First-principles data

| compound | symmetry | case | measured | theory | remark | result |
|---|---|---|---|---|---|---|
| NbV2CN2 | #6 | - | - | LAK | - | density of states within about 0.2 eV of the Fermi energy 0.212 states/eV per atom |
| Al2GaScO6 | #8 | - | - | GGA-PBEsol | doubtful | hole effective mass mh* harmonically averaged over directions 3.581 m0 |
| zirconium diselenide | - | sheet | - | GGA-PBEsol | - | E_vac − E_VBM 5.53 eV |
| Al2NiCo | #225 | - | - | optB88-vdW | - | formation energy -0.62 eV/atom |
| lutetium | #194 | - | - | WC | - | density of states within about 0.2 eV of the Fermi energy 1.735 states/eV per atom; mean carrier speed at the Fermi energy 2.900 10⁵ m/s |
| zinc-blende ZnS | - | -1% biaxial strain in the (111) plane | unstrained ZnS (sphalerite, F-43m): band gap = 3.6 eV | GGA-PBEsol | - | calculated smallest direct gap 2.098 eV |
| Ga2CO | #156 | - | - | GGA-PBEsol | - | density of states within about 0.2 eV of the Fermi energy 0.124 states/eV per atom |
| iron digermanide | #69 | -2% biaxial strain in the (001) plane | - | GGA-PBEsol | - | longest Ge–X distance (X = first-shell neighbor) 3.052 angstrom; strain perpendicular to the (001) plane 1.181 % |
| Nb2S2SeTe | P3m1 | - | - | GGA-PBE | - | density of states within about 0.2 eV of the Fermi energy 0.996 states/eV per atom |
| Sr3PCl3 | #221 | - | - | r2SCAN meta-GGA | - | calculated Eg 1.93 eV |
| SnO | P63mc | - | - | DFT-LDA | doubtful | relative energy vs. the Cmc21 polymorph 309.8 meV/atom |
| TiHf3C4 | #47 | - | - | PET-OMAD-S (machine-learned potential) | - | modulus of rigidity (Hill average) 162.3 GPa; E_VRH 395.4 GPa; ν_VRH 0.218; longitudinal wave speed cL in a polycrystal 6.345 km s⁻¹; transverse elastic wave velocity in the polycrystal 3.809 km s⁻¹; elastic Debye temperature θD 552.3 K |
| InAlSb2 | P-4m2 | - | - | DFT-LDA | - | lowest zone-centre optic mode frequency (negative when imaginary) 47.64 1/cm |
| Hf2ZrBa3O9 | #123 | - | - | r2SCAN meta-GGA | - | electron effective mass m* 0.54 m0 |
| Si4C3Ge | P-43m | - | - | r2SCAN meta-GGA | - | lowest zone-centre optic mode frequency (negative when imaginary) 216.4 1/cm |
| sodium chromite | #12 | +3% uniaxial strain along [001] | - | GGA-PBEsol | - | V/N 10.2 Å³ per atom |